Computed values

Formula	Symmetry	System	Method	Remark	Result
LaSnPd2	P4/mmm	-	PET-MAD-S 1.6 (machine-learned potential)	-	elastic modulus C44 6.80 GPa; Hill-averaged Poisson ratio 0.407; aggregate compressional wave velocity VP 3.368 km s⁻¹; S-wave velocity of the polycrystalline material 1.332 km s⁻¹; Debye temperature from elastic constants 161.7 K
K3TeF	Pm-3m	-	PBE+D3(BJ)	-	me* 0.28 m₀
AlB2-type VB2	#191	-0.8% [1-100] uniaxial strain	PET-OMat-S (machine-learned potential)	-	softest optical mode frequency at q = 0 (negative if unstable) 454.1 1/cm
In2AlP2As	#156	-	GGA-PBEsol	-	average volume per atom 24.5 Å³/atom
Cd3CS	#47	same cell size and shape as Cd3CSe	GGA-PBE	-	electronic density of states near the Fermi level (within about 0.2 eV) 0.080 states/eV per atom
BN	#187	ε_biax = +1.5% in the (0001) plane	DFT-LDA	doubtful: the k-points may have missed a band edge, or a crossing of bands	me* 0.74 m₀
BaSe2	#139	-	r²SCAN	-	calculated band gap 1.38 eV
Cu2Ga2SSe3	-	sheet	GGA-PBEsol	-	calculated band gap 0.00 eV